DFT results

When ordered Mg2Ge0.5Si0.5O4 (P3m1) (+1.6% [0001] uniaxial strain) is calculated with GGA-PBEsol, the unit-cell edge length a is 5.946 angstrom, the lattice parameter c is 4.949 angstrom, the calculated density is 3.572 g/cm3, the average nearest-neighbor distance ⟨d_NN⟩ is 1.814 angstrom, the min. Ge–1NN distance is 1.738 angstrom and the longest Ge–X distance (X = first-shell neighbor) is 1.792 angstrom.
We ran GGA-PBE on ordered Hf0.5Ti0.5N (P4/mmm) and found that its unit-cell edge length a is 3.133 angstrom, its lattice parameter c is 4.416 angstrom, its calculated density is 9.745 g/cm3, its average nearest-neighbor distance ⟨d_NN⟩ is 2.208 angstrom, its min. Ti–1NN distance is 2.208 angstrom and its longest Ti–X distance (X = first-shell neighbor) is 2.215 angstrom.
When GST-124 (R-3m) (biaxially strained by -2.4% in the (0001) plane) is calculated with GGA-PBEsol, the unit-cell edge length a is 4.143 angstrom, the lattice parameter c is 40.07 angstrom, the calculated density is 6.914 g/cm3, the average nearest-neighbor distance ⟨d_NN⟩ is 2.964 angstrom, the min. Sb–1NN distance is 3.008 angstrom and the longest Sb–X distance (X = first-shell neighbor) is 3.137 angstrom. In the lab, unstrained GeSb2Te4 (stable, layered, R-3m) shows a = 4.24, c = 41.125 Å and a density of 6.467 g/cm³ (calculated from lattice parameters).
We ran GGA-PBE on CaMnO2 (C2/m) (biaxially strained by -2.4% in the (001) plane) and found that its unit-cell edge length a is 5.569 angstrom, its lattice parameter b is 3.223 angstrom, its lattice parameter c is 5.705 angstrom, its calculated density is 4.364 g/cm3, its average nearest-neighbor distance ⟨d_NN⟩ is 2.270 angstrom and its min. Mn–1NN distance is 2.248 angstrom.